Computed values

Q: What does r2SCAN give for a Zn atom (bonded to 5 O; 2.59 Å from the defect) at interstitial H (charge -1; as a hydroxyl; nearest metals Zn at 2.3 Å, Zn at 2.6 Å, In at 2.9 Å, In at 3.0 Å and In at 3.3 Å) in InGaZnO4 (amorphous, low density, 5.24 g/cm³) (remark: not checked against measurements; a learned potential made the glass; metals trap two of the electrons, and in HSE06 such forms are almost never as stable as charge +1; without the cell's charged background, about 0.2 eV higher per unit of positive charge; with the core hole its sign may differ)?
A: The initial-state Zn 1s binding-energy shift (relative to its element's mean in the defect-free film) is 0.23 eV and the initial-state Zn 1s binding-energy shift (relative to the same atom without the defect) is -0.20 eV.